DFT results

2H-molybdenum(IV) sulfide, O replacing S, 2H polytype, at the measured lattice, charge 0, C3v symmetry by r²SCAN → mean separation of the defect's oxygen atom from 3 neighbouring molybdenum atoms 2.064 Å, net μ_spin 0 μ_B